Calculated properties

- a-GaZnO (Ga:Zn = 5:1), O atom (bonded to 2 Ga and 1 Zn; 3.41 Å from the defect) at an O vacancy (charge 0; the missing O was bonded to 2 Ga and 2 Zn; nearest metals Zn at 1.6 Å, Ga at 1.6 Å, Zn at 2.2 Å, Ga at 2.3 Å and Ga at 3.2 Å): HSE06 on r2SCAN geometries (remark: such values missed their lab check; a learned potential made the glass) ¹⁷O quadrupolar coupling constant C_Q 3.45 MHz
- amorphous multicomponent oxide with In, Ga and Zn cations in a mole ratio of 1:3:2, O atom (bonded to 2 In, 1 Ga and 1 Zn; 2.72 Å from the defect) at an O vacancy holding one H (charge -1; as H on metal; the missing O was bonded to 2 In and 1 Ga; nearest metals In at 1.4 Å, In at 1.8 Å, Ga at 2.3 Å, Zn at 3.4 Å and Zn at 3.4 Å): r2SCAN (remark: such values missed their lab check; a learned potential made the glass; metals trap two of the electrons, and in HSE06 such forms are almost never as stable as charge +1) ¹⁷O quadrupolar coupling constant C_Q -2.80 MHz, asymmetry parameter η of the electric field gradient tensor 0.52